gaseous NO2⁻, singlet, anion of: nitrogen dioxide by ωB97X-D3(BJ) -> harmonic frequency 1 of 3 (lowest to highest) 820 cm⁻¹, harmonic frequency 2 of 3 (lowest to highest) 1370 cm⁻¹, harmonic frequency 3 of 3 (lowest to highest) 1398 cm⁻¹
4H-SiC, nearest-neighbor F_C–C_Si pair, 4H polytype, charge +3, Cs symmetry, local vibrational mode: the highest of 2 by PBEsol at r2SCAN's lattice -> harmonic wavenumber 1037 cm⁻¹
(2×1)-reconstructed Si(100) surface with each dimer capped by one OH and one H and all OH on the same side of the row, band of the Si-H stretch of SiH bonded to three Si (2 modes per cell) at the reacting site before the step O-H* + MoO2Cl2 → O-MoO2Cl* + HCl, cell area 1.2 nm² by r2SCAN+rVV10 -> intensity-weighted mean harmonic frequency 2150 cm⁻¹, Morse-corrected vibrational frequency 2069 cm⁻¹, harmonic freq. (deuterated, H → D) 1546 cm⁻¹
amorphous SiO2 slab bearing 4.1 OH per square nanometer of surface, band of the O-H stretch of hydrogen-bonded OH bonded to Hf and Si (one mode per cell) at the reacting site after the step O-H* + HfCl4 → O-HfCl3* + HCl, cell area 1.5 nm² by DFT-PBEsol (remark: such values missed their lab check in r2SCAN+rVV10; one small patch, and a learned potential made the glass; the product may have lower forms) -> harmonic wavenumber 3283 cm⁻¹
wurtzite GaN in P63mc, nearest-neighbor H_i–H_i pair, charge 0, C3v symmetry, local vibrational mode: the 2nd highest of 3, mainly a rattling of the whole H2 molecule, 2-fold degenerate by RPBE at r2SCAN's lattice -> harmonic wavenumber 1170 cm⁻¹
monoclinic ZrO2, nearest-neighbor H_i–Si_Zr pair, charge -1, C1 symmetry, local vibrational mode: the 3rd highest of 6 by DFT-r2SCAN (remark: its lab check passed, but had no case like this) -> harmonic wavenumber 941 cm⁻¹, harmonic vibrational frequency of the deuterated defect (H → D) 928 cm⁻¹, harmonic wavenumber for ²⁸Si → ³⁰Si isotopic substitution at the Si atom of the defect 938 cm⁻¹, ω_harm (¹⁶O→¹⁸O, one O at 1.64 Å from defect Si) 920 cm⁻¹
β-Si3N4 in P63/m, C on N's site next to C on Si's site, charge -3, C1 symmetry, local vibrational mode: the highest of 2 found about its light atoms, mainly a stretch of C-C by HSE06 at r2SCAN's lattice (remark: further local modes may be missing) -> harmonic wavenumber 1492 cm⁻¹
hydroxylated m-HfO2(-111) with 2.3 terminal and 2.3 bridging OH groups per nm², band of the bend of OH bonded to two Hf (the higher in wavenumber of 2 such; 2 modes per cell) at the reacting site before the step O-H* + HfBr4 → O-HfBr3* + HBr, cell area 1.3 nm² by DFT-PBEsol (remark: such values missed their lab check in r2SCAN+rVV10) -> intensity-weighted mean harmonic frequency 1139 cm⁻¹